Calculated properties

- RbCsHCl in R3m: PBEsol+D3(BJ) (remark: without LO-TO splitting) highest optical phonon frequency at Γ 598 cm^-1
- SnAg2MgTe4 in I-4, Si_{Sn}, site fraction 1/5: HSE06 theoretical maximum bandgap in the neighbourhood of the Fermi energy 1.288 eV, theoretical energy gap between occupied and unoccupied states 1.288 eV
- TiSn4S5Se5 in Cm, sheet, 1 layer: rVV10 (remark: doubtful: the gap is so narrow that the bands may be crossed or inverted) theoretical bandgap energy 0.12 eV
- Ga2In3P2As3 in Cm, (010)-oriented surface, film thickness 8.2 Å: HSE06 theoretical lowest direct band-gap energy E_dir 1.841 eV
- Zn2BeS3 in Imm2: LDA (remark: doubtful: it includes the strain energy of another functional's geometry) E_form -0.98 eV atom⁻¹
- ZnHg2Cd2S5 in Cm: SOGGA theoretical lowest direct band-gap energy E_dir 0.393 eV
- InAgMg2S4 in Cm, (010)-oriented surface, film thickness 10.1 Å: HSE06 theoretical lowest direct band-gap energy E_dir 2.300 eV
- Zn4CdSe2Te3 in Cm, P_{Te} (next to 3 Cd and 1 Zn), site fraction 1/9: r2SCAN (remark: doubtful: the moment doesn't fit the electron count, so bands are partly filled on this k-mesh) net spin magnetization integrated over the cell 0.553 Bohr magnetons, maximum atom-resolved spin moment 0.110 Bohr magnetons
- MgGa2Te4 in R-3m, neutral Te-on-Mg antisite, 28-atom cell, from the pure elements: rVV10 (remark: doubtful) formation energy 2.57 eV
- MgGa2SiN4 in I-42m, (100) surface, 11.4 Å film: HSE06 electron affinity χ 5.52 eV
- BiSn6Ni in C2/m, (110)-oriented surface, film thickness 17.1 Å: SG4 D(E) averaged from about 0.2 eV below to about 0.2 eV above EF 0.462 states/eV per atom
- MgBrAt in C2/m: r²SCAN+D3(BJ) (remark: doubtful) hole effective mass (harmonic mean over directions) 0.663 m_e